* CuGaOS (P21/c), (110) surface, 8.9 Å film: r2SCAN+rVV10 E_vac − E_VBM 5.58 eV
* AcFBrI (R3m), sheet, 1 layer: r2SCAN+D3(BJ)+SOC (remark: doubtful) E_vac − E_VBM 6.64 eV
* C3NH5Br, I_Br in a sheet, dopant: I, 25%: PBEsol+D3(BJ) (remark: doubtful) E_vac − E_VBM 6.47 eV
* ordered Cd0.5Zn0.5Se0.75Te0.25 (11-20) surface (R3m, rhombohedral), 8.4 Å thick: HSE E_vac − E_VBM 6.08 eV
* rubidium yttrium scandium sulfide (Rb2YScS4), (11-20) surface slab, roughly 8 Å in thickness, outermost Rb sites occupied by Cs: MS0 E_vac − E_VBM 4.42 eV
* ordered MoS0.6Se1.4 (Cm, monoclinic), 2D sheet, layer number N = 1: MS0 (remark: doubtful) E_vac − E_VBM 5.69 eV
* YAP (yttrium orthoaluminate), (0 0 1) surface plane, 10.3 Å thick: BEEF-vdW E_vac − E_VBM 6.29 eV
* InAl2PSb2 (11-20) surface (P3m1, trigonal), 10.7 Å thick: LDA E_vac − E_VBM 4.97 eV
* Sb2Te5, V_Te[0] (3-fold site) in a sheet, 35-atom simulation cell: GGA-PBEsol E_vac − E_VBM 4.76 eV
* double perovskite Sr2ScNbO6 (0 1 0) surface (P21/c, monoclinic), 8.5 Å thick: GGA-PBEsol E_vac − E_VBM 5.96 eV
* α-lead(IV) oxide (0 1 0) surface, 8.9 Å thick: r²SCAN E_vac − E_VBM 7.61 eV
* lead cadmium zinc selenide (PbCd2ZnSe4) (Cm, monoclinic), (0 1 0) surface plane, 4.2 Å thick: r²SCAN E_vac − E_VBM 5.70 eV
* ordered W0.75Mo0.25STe, I_S (site 2 of 2) in a sheet, sublattice concentration 1/12: HSE (remark: doubtful) E_vac − E_VBM 4.22 eV
* calcium manganese phosphide (Ca5MnP4) (Cm, monoclinic), (0 1 0) surface plane, 4.0 Å thick: r²SCAN (remark: not the ground state) E_vac − E_VBM 3.36 eV
* Li2O (P42/mnm), (001) surface, 9.2 Å film: r2SCAN+D4 E_vac − E_VBM 5.10 eV
* Hg3STe2 (1 0 0) surface (Imm2, orthorhombic), 11.2 Å thick: HSE E_vac − E_VBM 5.53 eV